Calculated properties

ZrSi₂O₆ (C222) was studied in PBE0, where its calculated smallest direct gap equals 7.652 eV.
zircon-type scandium orthoarsenate was studied in PBEsol, where its lowest optical phonon at the zone centre (negative if imaginary) equals 82.70 cm⁻¹, its mean electronic relative permittivity equals 4.241, its long-wavelength refractive index (mean over directions) equals 2.059 and its birefringence (extraordinary less ordinary index) equals 0.179.